Calculated properties

[rev-vdW-DF2//r²SCAN+rVV10] 4H-SiC(11-20) with 7.5 HBr nm⁻² adsorbed on the initially clean surface, removal of one surface atom as SiBr(g), A = 1.07 nm² per surface cell (remark: not checked against measurements; an upper bound): removal energy at the easiest site found, with any ligands taken from the surface = 7.67 eV
[HSE06//r²SCAN+rVV10] initially bare (100)-oriented MgO after a surface uptake of 8.5 × 10¹⁴ HBr/cm², removal of one surface atom as H2O(g), A = 1.41 nm² per surface cell (remark: not checked against measurements; a rebuilt layer, which a real surface needn't reach; an upper bound): removal energy at the easiest site found, with any ligands taken from the surface = 2.49 eV
[r²SCAN+rVV10] initially unpassivated silicon (111), 2×2 adatom model with rest atoms, after adsorbing 3.9 chlorine atoms per nm², removal of one surface atom as SiCl4(g), A = 1.53 nm² per surface cell (remark: not checked against measurements; an upper bound): removal energy at the easiest site found, with any ligands taken from the surface = 4.79 eV
[r²SCAN+rVV10] tungsten (110) surface, bare before adsorption, with 7.1 × 10¹⁴ I atoms/cm² adsorbed, removal of one surface atom as WI(g), A = 0.85 nm² per surface cell (remark: not checked against measurements; an upper bound): removal energy at the easiest site found, with any ligands taken from the surface = 9.56 eV
[HSE06//r²SCAN+rVV10] m-WO3(001), initially bare, θ(HCl) = 1.8 nm⁻², removal of one surface atom as H2O(g), A = 1.08 nm² per surface cell (remark: not checked against measurements; an upper bound): removal energy at the easiest site found, with any ligands taken from the surface = 0.99 eV
[rev-vdW-DF2//r²SCAN+rVV10] initially bare GaAs(110), after adsorbing 17.7 O per nm², removal of one surface atom as Ga(g), 1.35 nm² cell (remark: not checked against measurements; a rebuilt layer, which a real surface needn't reach; an upper bound): removal energy at the easiest site found, with any ligands taken from the surface = 5.87 eV
[r²SCAN+rVV10] rearranged F-containing amorphous Al2O3 after adsorption of 7.2 HF/nm², removal of one surface atom as AlF3(g), A = 1.11 nm² per surface cell (remark: not checked against measurements; a rebuilt layer, which a real surface needn't reach; an upper bound; one patch of a glass that a learned potential made): removal energy at the easiest site found, with any ligands taken from the surface = 2.68 eV
[r²SCAN+rVV10] AlN(10-10), with one OH on each top Al and one H on each top N, after adsorbing 8.6 HCl per nm², removal of one surface atom as AlCl3(g), 0.93 nm² cell (remark: not checked against measurements; a rebuilt layer, which a real surface needn't reach; an upper bound; the starting surface has a lower form): removal energy at the easiest site found, with any ligands taken from the surface = 2.87 eV
[RPBE//r²SCAN+rVV10] rearranged bare C54-TiSi2(001) carrying 7.7 adsorbed I per nm², removal of one surface atom as TiI2(g), A = 1.57 nm² per surface cell (remark: not checked against measurements; a rebuilt layer, which a real surface needn't reach; an upper bound): removal energy at the easiest site found, with any ligands taken from the surface = 1.41 eV
[rev-vdW-DF2//r²SCAN+rVV10] rhodium (100) surface, bare before adsorption, with 10.5 × 10¹⁴ F atoms/cm² adsorbed, removal of one surface atom as RhF3(g), A = 1.15 nm² per surface cell (remark: not checked against measurements; an upper bound): removal energy at the easiest site found, with any ligands taken from the surface = 4.24 eV
[RPBE//r²SCAN+rVV10] initially bare β-Si3N4(10-10) surface after substitution of 3 Br for each of 1.5 N atoms per nm², removal of one surface atom as SiBr4(g), A = 1.32 nm² per surface cell (remark: not checked against measurements; a rebuilt layer, which a real surface needn't reach; an upper bound): removal energy at the easiest site found, with any ligands taken from the surface = 6.94 eV
[r²SCAN+rVV10] GeO2(110) (rutile, initially clean) following 1:2 O-to-F exchange of 2.8 O/nm², removal of one surface atom as GeF4(g), A = 1.07 nm² per surface cell (remark: not checked against measurements; an upper bound; sensitive to the slab's thickness): removal energy at the easiest site found, with any ligands taken from the surface = 4.47 eV
[rev-vdW-DF2//r²SCAN+rVV10] Ge(100)-(2×1) with each dimer capped by two Cl, one per atom, plus 3.1 adsorbed O per nm², removal of one surface atom as GeO(g), A = 1.28 nm² per surface cell (remark: not checked against measurements; a rebuilt layer, which a real surface needn't reach; an upper bound): removal energy at the easiest site found, with any ligands taken from the surface = 2.55 eV
[r²SCAN+rVV10] initially bare Au(100), after adsorbing 23.8 F per nm², removal of one surface atom as AuF3(g), 1.34 nm² cell (remark: not checked against measurements; a rebuilt layer, which a real surface needn't reach; an upper bound): removal energy at the easiest site found, with any ligands taken from the surface = 2.84 eV
[r²SCAN+rVV10] initially bare Al(100), after adsorbing 0.8 S per nm², removal of one surface atom as Al(g), 1.27 nm² cell (remark: not checked against measurements; an upper bound): removal energy at the easiest site found, with any ligands taken from the surface = 3.71 eV
[HSE06//r²SCAN+rVV10] single layer of MoS2 in which 2.9 sulfur atoms per nm² have each been exchanged for 2 O, removal of one surface atom as SO(g), A = 1.40 nm² per surface cell (remark: not checked against measurements; a rebuilt layer, which a real surface needn't reach; an upper bound; this coverage is unstable against its neighbours, or a lower structure was missed): removal energy at the easiest site found, with any ligands taken from the surface = 1.55 eV
[HSE06//r²SCAN+rVV10] O/InP(110) with 8.2 O atoms nm⁻² adsorbed on the originally clean surface, removal of one surface atom as PO(g), A = 1.47 nm² per surface cell (remark: not checked against measurements; a rebuilt layer, which a real surface needn't reach; an upper bound): removal energy at the easiest site found, with any ligands taken from the surface = 4.87 eV
[r²SCAN+rVV10] iridium (100) surface, bare before adsorption, with 3.4 × 10¹⁴ S atoms/cm² adsorbed, removal of one surface atom as Ir(g), A = 1.18 nm² per surface cell (remark: not checked against measurements; an upper bound): removal energy at the easiest site found, with any ligands taken from the surface = 8.29 eV
[r²SCAN+rVV10] molybdenum (100) surface, bare before adsorption, with 15.2 × 10¹⁴ Br atoms/cm² adsorbed, removal of one surface atom as MoBr2(g), A = 0.79 nm² per surface cell (remark: not checked against measurements; a rebuilt layer, which a real surface needn't reach; an upper bound; r2SCAN+rVV10's magnetism here may be an artefact): removal energy at the easiest site found, with any ligands taken from the surface = 3.34 eV
[RPBE//r²SCAN+rVV10] tetragonal SrTiO3(001) with a SrO top layer, originally bare, after O-to-Br substitution of 2.5 O per nm² at 2 Br per replaced O, removal of one surface atom as SrBr2(g), A = 1.21 nm² per surface cell (remark: not checked against measurements; a rebuilt layer, which a real surface needn't reach; an upper bound): removal energy at the easiest site found, with any ligands taken from the surface = 2.25 eV